{"compound": "bare Ru(0001)", "system": "dicarbonyl(cyclopentadienyl)(ethyl)ruthenium adsorbed on a full inhibitor layer of bis(dimethylamino)dimethylsilane (bound by SiMe2(NMe2)2 → SiC6H17N2* + ½ H2; 1.9 per nm²), less one molecule per cell,, 1.57 nm² cell", "method": "r²SCAN+rVV10", "shortest Ru–Ru distance between the molecule and the surface [angstrom]": 2.81, "shortest distance from the molecule's C to the surface's Ru [angstrom]": 1.89, "precursor Ru height above the top non-hydrogen atom of the undisturbed layer [angstrom]": -2.2, "net Bader charge on the adsorbed molecule [e]": -1.00}